Calculations on substitutional manganese on the iron site (Mn_{Fe}) in Mg2FeTaO6 [R3, No. 146] (substituted fraction x = 1/4) with r2SCAN+rVV10 (remark: not the ground state; doubtful: it includes the strain energy of another functional's geometry) yield a ΔE_sub of -0.85 eV. Calculations on ordered Cd0.75Zn0.25Te [Cm, No. 8] with TASK yield an electron effective mass m* of 0.14 m₀.